## trigonal Rh2CuAl3 in P-3m1
GGA-PBEsol results
ρλ along the c-axis: 8.532 10⁻¹⁶ Ω m²

## tetragonal Mg4CuSi in I422
GGA-PBEsol results
ρλ along the c-axis: 11.57 10⁻¹⁶ Ω m²

## Sr2PtCu3 in R-3m
r²SCAN results
ρλ along the c-axis: 16.93 10⁻¹⁶ Ω m²

## tetragonal Sc2Zr2Au in I4/mmm
r²SCAN results
ρλ along the c-axis: 11.96 10⁻¹⁶ Ω m²

## MoTaV2Ge2 in P4mm
r²SCAN results
ρλ along the c-axis: 14.85 10⁻¹⁶ Ω m²

## tetragonal LaZnSi3 in I-4m2
GGA-PBEsol results
ρλ along the c-axis: 13.96 10⁻¹⁶ Ω m²

## Ca2AgY in P4mm, on the lattice of Ca2MgY
GGA-PBEsol results
remark: doubtful
ρλ along the c-axis: 16.54 10⁻¹⁶ Ω m²

## tetragonal Ta2W2Ag in I4/mmm
r²SCAN results
ρλ along the c-axis: 22.59 10⁻¹⁶ Ω m²